{"formula": "ordered MnSe₀.₇₅Te₀.₂₅", "sg": "Pmm2, #25", "xc": "optB88-vdW+U", "magnetization M [μ_B/atom]": 0.00}
{"formula": "GeSi4C5", "sg": "R3m", "case": "on the lattice of SnSi4C5", "xc": "GFN1-xTB (tight binding)", "calculated E_gap [eV]": 1.97}
{"formula": "Nb₂ZrSnO₈", "sg": "Pmm2, #25", "xc": "SevenNet-0 (machine-learned potential)", "E_form [eV per atom]": -2.38}
{"formula": "Zn2SSe", "sg": "P-4m2", "case": "+1.6% biaxial strain in the (110) plane", "xc": "GGA-PBE", "calculated E_gap [eV]": 1.37}
{"formula": "Bi₂In₂Ni₃", "sg": "C2/m, #12", "case": "+4.5% equibiaxial strain in (100)", "xc": "CHGNet 0.3.0 (machine-learned potential)", "strain energy per atom [meV/atom]": 13.12, "mean biaxial stress (tension positive) [GPa]": 2.408}
{"formula": "RbF (rubidium fluoride)", "sg": "F4̄3m, #216", "xc": "LDA", "energy relative to the rock-salt phase [meV/atom]": 162.6}
{"formula": "AlInSc₂N₄", "sg": "R3̄m, #166", "xc": "PET-OMAD-S (machine-learned potential)", "E_form [eV per atom]": -1.27}
{"formula": "SnPbSSe", "sg": "R3m, #160", "case": "under 3 GPa pressure", "xc": "GGA-PBE", "volume [Å³/atom]": 25.9}
{"formula": "Bi₂MnTe₄", "case": "2D sheet", "xc": "SCAN", "E_vac − E_CBM [eV]": 4.15}
{"formula": "Ba3ZrPb2O9", "sg": "P-3m1", "case": "on the lattice of Ba3ZrSn2O9", "xc": "GGA-PBEsol", "calculated smallest direct gap [eV]": 1.645}
{"formula": "WZrO₅", "sg": "I4mm, #107", "case": "under 6 GPa pressure", "xc": "GGA-PBE", "calculated smallest direct gap [eV]": 1.539}
{"formula": "Sc2GaN3", "sg": "Immm", "xc": "GGA-PBE", "volume [Å³/atom]": 11.0}
{"formula": "CrMoB8", "sg": "C2/m", "case": "+2% biaxial strain in the (010) plane", "xc": "PET-OMat-S (machine-learned potential)", "volume [Å³/atom]": 8.3}
{"formula": "LiBGeO₄", "sg": "I4̄, #82", "xc": "HSEsol", "calculated E_gap [eV]": 6.71}
{"formula": "Zr7P4O8", "sg": "P-1", "case": "+1.5% uniaxial strain along [010]", "xc": "r²SCAN", "volume [Å³/atom]": 16.3}
{"formula": "RuMo", "sg": "P6̄m2, #187", "case": "+1.2% equibiaxial strain in (0001)", "xc": "r2SCAN+SOC", "density of states within about 0.2 eV of the Fermi energy [states/eV per atom]": 0.916, "Fermi-surface average of vF [10⁵ m/s]": 4.895, "strain energy per atom [meV/atom]": 7.401, "mean biaxial stress (tension positive) [GPa]": 6.822}